Simulation summary

Formula; System; Method; Remark; Result
(111) CaF2 surface; reaction Ca* + F* + Si(CH3)3(OCH3)(g) → Ca(OCH3)* + SiF(CH3)3(g) at a top Ca atom (originally bonded to 7 F), periodic surface cell, 1.52 nm² in area; HSE06-D3(BJ)//r2SCAN+rVV10; not checked against measurements; reaction energy of the ligand's uptake 0.20 eV
GeSe glass; reaction Ge-Ge + H2 → Ge-H + H-Ge of one molecule with one Ge-Ge bond, at one 2.52 Å bond picked as typical, with the attacked Ge bonded to 4 Ge, and the leaving Ge to 2 Se and 2 Ge at angles of 85°, 114° and 120° to the bond; r2SCAN+rVV10; "this method missed its lab check on reaction energies; a learned potential made the glass; other bonds change too"; reaction energy (from the free gas and the empty glass, negative if favourable) 0.87 eV
4H-SiC; Ga–S defect pair (Ga_Si–S_C), 4H polytype, charge 0, spin 1/2, on the hexagonal site of C and the hexagonal site of Si, about C1 symmetry, nucleus: Si with 3 C at 1.83 to 1.84 Å and 1 S at 2.19 Å, with the most spin; DD-PBE0 on HSE06 geometries; "may not be the lowest state of this charge; the cell is far too small for this state; sensitive to the k-mesh; the isotropic part lacks core polarization"; "isotropic ²⁹Si hyperfine coupling a -23.9 MHz; axial ²⁹Si hyperfine coupling b (A∥ = a + 2b) -13.1 MHz"
ideal RuAl crystal with the CsCl structure; tensile test along the (111) normal at 0 K with fixed in-plane lattice parameters and no shear, slip prevented by using the smallest cell, tension taken as positive; RPBE; -; "normal stress (at 0% strain) -0.1 GPa; normal stress (at 3% strain) 9.1 GPa; normal stress (at 6% strain) 15.9 GPa; normal stress (at 9% strain) 20.8 GPa; normal stress (at 12% strain) 24.1 GPa; normal stress (at 15% strain) 26.2 GPa"
uncovered (110) surface of SnO2 with the rutile structure; ordered monolayer of the thiol C11H22S (R-SH → RS* + H*, R = undec-10-enyl, H* on a surface anion), molecules packed at 4.66 per nm², 2 to a cell; rev-vdW-DF2; "this kind of calculation missed its lab check; sensitive to the slab's thickness"; monolayer thickness (from the uncoated surface's top atom to the molecules', not counting H) 13.1 Å
gaseous GaMeI2; name: diiodo(methyl)gallium; binary-encounter-Bethe (BEB) theory on G0W0 levels//ωB97X-D3(BJ); not checked against measurements; electron energy at the peak of the ionization cross section 59 eV
Ru self-diffusion along the coincidence interface of Ru(0001) with N-terminated TiN(111); 16:13 surface unit cells, twist angle 13.9°, in-plane strain in TiN of 0.3% and 0.3%; RPBE; "the same calculation in r2SCAN missed its lab check; an idealized interface"; "activation energy including any defect formation (along [2-1-10]) 2.66 eV; activation energy including any defect formation (along [01-10]) 2.66 eV; activation energy in the easiest direction minus the bulk's -2.25 eV"
hydroxyl-covered monoclinic HfO2(-111) with OH densities of 2.3 nm⁻² (terminal) and 2.3 nm⁻² (bridging); "surface O atom (bonded to Hf, and to W of the adsorbate; accepting an H bond from O; level with the adsorbate-free surface's top heavy atom) beside the adsorbed product of the step O-W(NtBu)2(NMe2)* + H2O → O-W(NtBu)2(OH)* + HNMe2 (earlier: W(NtBu)2(NMe2)2 binds at O-H and loses NMe2 as HNMe2), adsorbed at an areal density of 0.76/nm²"; r2SCAN+rVV10; the product may have lower forms; "bond length O-Hf 2.09 Å; bond length O-W (to the adsorbate) 1.85 Å; hydrogen-bond length from H to its acceptor (accepted from O) 2.12 Å"
(2×2)-O/Ru(0001) (0.25 ML, hcp hollow); "C atom (bonded to 3 H and C; one of 6 alike) of intact adsorbed SiH2(NHtBu)2, adsorbed at an areal density of 0.57/nm²"; PBEsol ΔSCF on r2SCAN+rVV10 geometries; "its lab check passed, but had no case like this; at best metastable, as a reacted form is lower"; core-level C 1s binding energy (from the Fermi level, calibrated to one measured line) 284.27 eV
O interstitial near the amorphous HfO2/amorphous In2O3 interface; 2.9 Å from interface 2 on the a-In2O3 side, q = +1: 1 Hf + 2 In neighbours, q = -2: 4 In neighbours; HSE06 hybrid DFT; "one site in one model; a metastable level; the glass itself may hold the carrier; not converged with the cell's size; its depth differs with its charge; this method missed its lab check; includes rebonding"; mass-weighted displacement ΔQ between the charge states (-1/-2) 22.9 amu^½ Å
ZrO2:Ce (Pca2₁, Ce on 12.5% of cation sites); epitaxially strained to the (001) plane of the polar phase at 0% biaxial strain, in its own lowest-energy orientation, single Zr28Ce4O64 SQS; HSE06 on r2SCAN+rVV10 geometries; not checked against measurements; calculated band gap (counting any defect levels) 3.9 eV
the reaction WOCl4(g) → W(s) + 2 Cl2(g) + 1/2 O2(g); -; CCSD(T) with measured sublimation enthalpies; -; reaction enthalpy at 298 K 7.03 eV
uncovered (110) face of molybdenum; "N atom (in C4H12N2Ti; bonded to 2 C and Ti) of the adsorbed product of the step Ti(NMe2)3* → Ti(NMe2)2* + NMe2* (earlier: Ti(NMe2)4 dissociates at its bond to NMe2), adsorbed at an areal density of 0.89/nm²"; r2SCAN on r2SCAN+rVV10 geometries; "the product may have lower forms; the hole is probably overscreened in this small cell"; "Bader charge of N (with the core hole, counting its charge) -1.20 e; adsorbate's gain of Bader electrons with the core hole (which overstates the charge transfer) 0.80"
*SiH3Cl → *SiH2Cl + *H on the Si/Ti-terminated Ti5Si3(0001) facet; -; optB88-vdW//rev-vdW-DF2; "the same calculation in rev-vdW-DF2 missed its lab check; the saddle has no imaginary mode on a rigid slab; the program warned about an electronic state; the barrier may be too low, as DFT didn't follow the whole path; it probably has a faster way to split"; energy of the transition state relative to the gas-phase reactant -2.19 eV
cleavage of SiH3N(CH3)2* into SiH2N(CH3)2* and H* on the (111) face of Ni/Si-terminated NiSi predosed with 1.9 Me-amd per square nanometre; 1.54 nm² cell, Me-amd: N,N'-dimethylacetamidinate; rev-vdW-DF2; "the layer rearranges into a higher form than its reference, and a lower one may exist; the search may have missed a lower arrangement of the layer"; "Si-H distance in the transition state (breaking bond) 2.53 Å; magnitude of the transition state's imaginary frequency (rigid slab) 418 cm-1; net Bader charge on the adsorbate in the transition state -0.63 e; zero-point correction to the forward barrier -0.06 eV"
α-quartz SiO2(10-10) with 7.6 vicinal silanols per nm², after replacing 5.3 OH per nm² by Cl; removal of one surface atom as SiCl4(g), periodic surface cell, 1.31 nm² in area; r2SCAN+rVV10; "not checked against measurements; an upper bound"; removal energy (at the easiest site found, with any ligands taken from the surface) 7.22 eV